Simulation summary

| Compound | Space group | Case | lab value | Theory | Remark | Result |
|---|---|---|---|---|---|---|
| In2GaP3(11-20) surface | P3m1 | film thickness 8.1 Å | - | optB88-vdW | - | electron affinity 3.95 eV |
| MgZnO2 | P-6m2 | (11-20) surface, 7.0 Å film | - | DFT-PBE | - | surface energy σ 1.04 J/m2 |
| Hf3ZrMo8 | R3m | neutral Mo vacancy (site 2 of 4), 36-atom cell | - | DFT-r2SCAN | - | mean density of states in a window of roughly ±0.4 eV centred on E_F 0.663 states/eV per atom |
| FeCr2S4 | Fd-3m | neutral Cr vacancy, 28-atom cell, from the pure elements | - | DFT-r2SCAN | doubtful: it includes the strain energy of another functional's geometry | formation enthalpy 3.12 eV |
| ordered Ge0.25Si0.75O2 | P2/m | N incorporated on the O sublattice (N(O)) (site 4 of 4), N doping level: 6.25% | - | r2SCAN+rVV10 | - | total magnetization of the cell 1 Bohr magnetons; largest local spin magnetic moment μ_spin 0.599 Bohr magnetons |
| 3R-WS2 | R3m | atomically thin sheet, 2L | bulk WS2 (3R, R3m): smallest direct gap = 2.06 eV (77 K, A exciton transition energy, exciton binding not added) | GLLB-SC | - | calculated direct gap E_g,dir 2.342 eV |
| YSc2N3 | P-3m1 | - | - | PET-OMat-S (machine-learned potential) | - | c44 132.0 GPa |
| AuAg(11-20) surface | P-6m2 | film thickness 8.6 Å | - | SevenNet-0 (machine-learned potential) | - | surface energy σ 0.85 J/m2 |
| ordered LiGa0.5Al0.5Te2 | I-4 | neutral Al on the Ga site (Al(Ga)), 32 atoms per supercell, pure elements as reference | - | PET-OMat-S (machine-learned potential) | - | formation enthalpy -0.35 eV |
| PtSeTe | P3m1 | neutral Te vacancy defect (v(Te)), 27 atoms per supercell, pure elements as reference | - | DFT-PBEsol | doubtful: it includes the strain energy of another functional's geometry | formation enthalpy 2.36 eV |
| ZnO | P42/mnm | (100) surface, 11.1 Å film | - | WC | doubtful: it includes the strain energy of another functional's geometry | surface energy σ 0.67 J/m2 |
| NiSn4 | Ccce | - | - | DFT-PBE | - | mean density of states in a window of roughly ±0.4 eV centred on E_F 0.410 states/eV per atom |
| CdSbS2Br | C2/m | neutral Br vacancy defect (v(Br)), 30 atoms per supercell, pure elements as reference | - | DFT-PBEsol | - | formation enthalpy 2.59 eV |
| Ti2HfCN2 | P3m1 | - | - | PET-MAD-S 1.6 (machine-learned potential) | - | bulk modulus K 245 GPa |
| BaPbO3 | Imma | - | - | DFT-PBEsol | - | bulk modulus K 113 GPa |
| half-Heusler ZrNiSn | - | Cu incorporated on the Ni sublattice (Cu(Ni)), Cu doping level: 25% | - | DFT (LDA) | doubtful | total magnetization of the cell 0.006 Bohr magnetons; largest local spin magnetic moment μ_spin 0.001 Bohr magnetons |